DFT results

Within DD-PBE0 on HSE06 geometries, Ga on Al's site next to Mg on Al's site in theta-Al2O3 [C2/m] (charge +1, spin 1, on the Al site with 4 O at a mean 1.77 Å and the Al site with 6 O at a mean 1.93 Å, about C1 symmetry, nucleus: O with 3 Al at 1.77 to 1.87 Å, 5.03 Å from the atom with the most spin) is found to have a ¹⁷O Fermi contact term of -5.55 MHz, a ¹⁷O anisotropic HFCC A_aniso (A∥ = A_iso + 2A_aniso) of -4.28 MHz, a ¹⁷O NQCC of 4.02 MHz and an integrated spin magnetization in the atom's Voronoi volume of 0.045 electrons.
Zr on Hf's site next to Zr on Hf's site in HfO2 [Pca21] (charge -1, spin 1/2, about C1 symmetry, nucleus: O with 2 Hf at 2.11 to 2.12 Å and 2 Zr at 2.20 to 2.26 Å, 2.2 Å from the atom with the most spin) was studied in PBEsol on HSE06 geometries (remark: the electron may be partly the host's own), where its ¹⁷O Fermi contact term equals -2.84 MHz, its ¹⁷O anisotropic HFCC A_aniso (A∥ = A_iso + 2A_aniso) equals -5.52 MHz, its ¹⁷O NQCC equals 1.13 MHz and its integrated spin magnetization in the atom's Voronoi volume equals 0.072 electrons.
Pd substituting for Zr in monoclinic ZrO2 (charge -3, spin 1/2, about C1 symmetry, nucleus: O with 2 Zr at 1.95 to 2.06 Å and 1 Pd at 2.09 Å, 2.09 Å from the atom with the most spin) was studied in DD-PBE0 on HSE06 geometries, where its ¹⁷O Fermi contact term equals -45.7 MHz, its ¹⁷O anisotropic HFCC A_aniso (A∥ = A_iso + 2A_aniso) equals -6.22 MHz, its ¹⁷O NQCC equals -1.74 MHz and its integrated spin magnetization in the atom's Voronoi volume equals 0.041 electrons.
The complex formed by Ga substituting for Hf and W substituting for Hf in HfZrO4 [Pc] (polar orthorhombic phase, Hf and Zr in alternate (001) planes, charge -2, spin 3/2, about C1 symmetry, nucleus: O with 1 Ga at 1.93 Å, 1 W at 2.10 Å and 1 Zr at 2.13 Å, 2.1 Å from the atom with the most spin) was studied in PBEsol on HSE06 geometries, where its ¹⁷O Fermi contact term equals 0.18 MHz, its ¹⁷O anisotropic HFCC A_aniso (A∥ = A_iso + 2A_aniso) equals 2.00 MHz, its ¹⁷O NQCC equals 3.75 MHz and its integrated spin magnetization in the atom's Voronoi volume equals 0.111 electrons.